Calculated properties

With DFT-r2SCAN, we obtain for AgMgPt$_{2}$O$_{6}$ (space group Cmmm) (at 300 kelvin) a median MFP of heat-carrying phonons of 59 nm, a median v$_{g}$ of heat-carrying phonons of 2.9 km s⁻¹ and a median heat-carrier lifetime of 19 ps.
Calculations on LaCuZnP2 (space group P3m1) (at 300 K) with DFT-r2SCAN yield a median MFP of heat-carrying phonons of 33 nm, a median v$_{g}$ of heat-carrying phonons of 2.5 km s⁻¹ and a median heat-carrier lifetime of 13 ps.